DFT results

Within SevenNet-l3i5 (machine-learned potential), Cu₂FeTiSe₄ (space group I4̄2m) is found to have a Debye temperature derived from elastic moduli of 175.8 K.
Within MACE-MPA-0+D3(BJ) (machine-learned potential), Zn₂Ta₂O₇ (space group Fd3̄m) is found to have a lowest ω_opt(Γ) (< 0 if imaginary) of -121.3 cm^-1.